trigonal Sc2Ti3N4 (space group P-3m1, trigonal); r2SCAN+rVV10 (remark: doubtful); density of states within about 0.2 eV of the Fermi level: 0.385 states/eV per atom
hexagonal Ti2RhPtGa2 (space group P-6m2, hexagonal), (0001) in-plane biaxial strain of +1.6%; r2SCAN meta-GGA; density of states within about 0.2 eV of the Fermi level: 0.518 states/eV per atom; energy relative to the unstrained cell: 8.154 meV/atom; mean in-plane stress, positive in tension: 5.295 GPa
tetragonal Sc2MoZn5 (space group I4mm, tetragonal); MS-PBEl; density of states within about 0.2 eV of the Fermi level: 0.693 states/eV per atom
hexagonal HgScAu2Si2 (space group P-6m2, hexagonal); M06-SX; density of states within about 0.2 eV of the Fermi level: 0.225 states/eV per atom
cubic ZrPtNi4 (space group F-43m, cubic), P = 7.5 GPa; WC; density of states within about 0.2 eV of the Fermi level: 1.024 states/eV per atom
orthorhombic Sr2AuZn (space group Amm2, orthorhombic); SCAN; density of states within about 0.2 eV of the Fermi level: 0.627 states/eV per atom; mean Fermi velocity: 4.306 10⁵ m/s
tetragonal Ti3NbC2N2 (space group P4mm, tetragonal); HISS; density of states within about 0.2 eV of the Fermi level: 0.282 states/eV per atom
cubic La3YO (space group Pm-3m, cubic), cell parameters taken from La3InO; sX-LDA (remark: doubtful); density of states within about 0.2 eV of the Fermi level: 0.693 states/eV per atom
hexagonal CoMoN2 (space group P63/mmc, hexagonal); optPBE-vdW; density of states within about 0.2 eV of the Fermi level: 0.682 states/eV per atom; spin polarisation near the Fermi level: -72.05 %; largest spin moment on one atom: 2.344 μB
rhombohedral CaPtAuIn (space group R3m, rhombohedral), cell parameters taken from SrPtAuIn; r2SCAN-L; density of states within about 0.2 eV of the Fermi level: 0.480 states/eV per atom; mean Fermi velocity: 7.071 10⁵ m/s
CdCN2 (space group R-3m); HSE06 hybrid DFT; density of states within about 0.2 eV of the Fermi level: 0.063 states/eV per atom
Sc2HfNbO (space group P4/mmm); r2SCAN+SOC; density of states within about 0.2 eV of the Fermi level: 0.751 states/eV per atom
trigonal CoNiCuAl2 (space group P3m1, trigonal), under +3% shear between [0001] and [1-100]; HISS; density of states within about 0.2 eV of the Fermi level: 0.341 states/eV per atom; energy relative to the unstrained cell: 1.787 meV/atom; shear stress: 1.498 GPa
orthorhombic Ni2AuCu (space group Cmmm, orthorhombic); LDA+SOC; density of states within about 0.2 eV of the Fermi level: 1.311 states/eV per atom; largest spin moment on one atom: 0.195 μB; largest orbital moment on one atom, in size: 0.012 μB
orthorhombic SnSi3 (space group Pmma, orthorhombic), -1% strain applied along the [001] axis; r2SCAN meta-GGA; density of states within about 0.2 eV of the Fermi level: 0.087 states/eV per atom; energy relative to the unstrained cell: 0.741 meV/atom; uniaxial stress, positive in tension: -1.019 GPa
rhombohedral GdYIr3Ga (space group R3m, rhombohedral), P = 8 GPa; r2SCAN meta-GGA; density of states within about 0.2 eV of the Fermi level: 0.500 states/eV per atom; spin polarisation near the Fermi level: 2.49 %; largest spin moment on one atom: 7.097 μB
rhombohedral Ga5N4P (space group R3m, rhombohedral); rMS-RPBEl; density of states within about 0.2 eV of the Fermi level: 0.046 states/eV per atom
monoclinic TaAu5 (space group C2/m, monoclinic), +3% biaxial strain parallel to (001), zero out-of-plane strain; DFT-LDA; density of states within about 0.2 eV of the Fermi level: 0.486 states/eV per atom; energy relative to the unstrained cell: 39.78 meV/atom; mean in-plane stress, positive in tension: 11.56 GPa
orthorhombic Mo2RhPt (space group Pmmm, orthorhombic); BEEF-vdW; density of states within about 0.2 eV of the Fermi level: 0.844 states/eV per atom; mean Fermi velocity: 3.994 10⁵ m/s
monoclinic Zr3TiP2Se4 (space group Pm, monoclinic); rVV10 (remark: doubtful); density of states within about 0.2 eV of the Fermi level: 0.434 states/eV per atom
orthorhombic VMoIrRh (space group Pmmm, orthorhombic); r2SCAN+SOC; density of states within about 0.2 eV of the Fermi level: 0.813 states/eV per atom; mean Fermi velocity: 5.107 10⁵ m/s
tetragonal Sr2AgMg (space group P4/mmm, tetragonal); MS2; density of states within about 0.2 eV of the Fermi level: 0.930 states/eV per atom
cubic LuCu4In (space group F-43m, cubic); GGA-PBEsol; density of states within about 0.2 eV of the Fermi level: 0.112 states/eV per atom
cubic YScZn2 (space group Fm-3m, cubic); vdW-DF3-opt2; density of states within about 0.2 eV of the Fermi level: 1.081 states/eV per atom; mean Fermi velocity: 2.750 10⁵ m/s
orthorhombic Sn3Si2C3 (space group Fmm2, orthorhombic), cell parameters taken from Ge3Si2C3; r2SCAN meta-GGA; density of states within about 0.2 eV of the Fermi level: 0.073 states/eV per atom
trigonal NiCuSb2 (space group P-3m1, trigonal); DFT-LDA; density of states within about 0.2 eV of the Fermi level: 0.385 states/eV per atom; mean Fermi velocity: 7.302 10⁵ m/s
cubic MgYFe4 (space group F-43m, cubic); r2SCAN+rVV10; density of states within about 0.2 eV of the Fermi level: 0.721 states/eV per atom; spin polarisation near the Fermi level: -60.27 %; largest spin moment on one atom: 2.675 μB
tetragonal CoNiP (space group P4/nmm, tetragonal); HSE06 hybrid DFT; density of states within about 0.2 eV of the Fermi level: 0.175 states/eV per atom; shear modulus (Hill average): 88.98 GPa; Young's modulus (Hill average): 235.6 GPa; elastic constant C11: 333.6 GPa; elastic constant C12: 153.8 GPa; elastic constant C13: 147.3 GPa
tetragonal WMo3 (space group P4/nmm, tetragonal); r2SCAN meta-GGA (remark: doubtful); density of states within about 0.2 eV of the Fermi level: 0.468 states/eV per atom
MgScTiCSn (space group Pmmm), +2.25% uniaxial strain along [010]; HSE06 hybrid DFT; density of states within about 0.2 eV of the Fermi level: 0.394 states/eV per atom; energy relative to the unstrained cell: 4.622 meV/atom; uniaxial stress, positive in tension: 3.875 GPa
rhombohedral In2Ga3As3Bi2 (space group R3m, rhombohedral), cell parameters taken from In2Ga3As3Sb2; GGA-PBEsol; density of states within about 0.2 eV of the Fermi level: 0.107 states/eV per atom
hexagonal MgSn5 (space group P-62m, hexagonal); HSE06 hybrid DFT (remark: doubtful: differences from other cells or methods may come from unequal k-meshes, smearings or other settings); density of states within about 0.2 eV of the Fermi level: 0.489 states/eV per atom